Calculated properties

GaSe, sheet, two layers, parallel, Se over Se by PBE+D3(BJ) → electron affinity 3.90 eV